Simulation summary

At the r2SCAN+rVV10 level, the etch step (*Si)GeCl3 + *Si-Cl → *Si-*Si + GeCl4(g), where the two that stay were already bonded before the step (GeCl4 leaving, with a neighbour's Cl; once the site has reacted with 2 HCl) on Si₀.₅Ge₀.₅(100)(2×1) with two Cl per dimer (one on each atom) (at the Ge that starts bonded to Cl at 2.15, Cl at 2.16, Cl at 2.16 and Si at 2.45 Å, whose 2.45 Å bond breaks, 1.22 nm² cell) (remark: includes the strain of a crowded layer; one random arrangement of the alloy; the saddle covers only part of the step) shows a Ge-Cl distance at the transition state (a bond that the reaction forms) of 2.47 Å, a Si-Cl distance at the transition state (a bond that the reaction breaks) of 2.22 Å and a Ge-Si distance at the transition state (a bond that the reaction breaks) of 4.84 Å.